Calculated properties

* AlH(dmap) adsorbed on Al/Cu-terminated η2-CuAl(001) (axes b < c < a), dmap: 1-dimethylamino-2-propoxide: rev-vdW-DF2 (remark: this method missed its lab check) energy of formation from Al(s), CH4(g), H2O(g), NH3(g) and H2(g) 1.52 eV